amorphous ternary oxide containing gallium and zinc in a mole ratio of 5 to 1, Ga atom (bonded to 5 O; 2.95 Å from the defect) at interstitial H (charge -1; as H on metal; nearest metals Ga at 1.6 Å, Zn at 2.2 Å, Zn at 2.8 Å, Ga at 2.9 Å and Ga at 3.0 Å) by LAK on r²SCAN geometries (remark: such values missed their lab check; a learned potential made the glass; usually not the lowest form at this charge; the sign means little, as η is near 1) -> C_Q (e²qQ/h) of ⁷¹Ga -7.2 MHz
amorphous Ga2O3, Ga atom (bonded to 5 O at 1.88 to 2.00 Å), defect-free, quenched sample 6 by HSE06 on r²SCAN geometries (remark: such values missed their lab check; a learned potential made the glass) -> C_Q (e²qQ/h) of ⁷¹Ga 7.7 MHz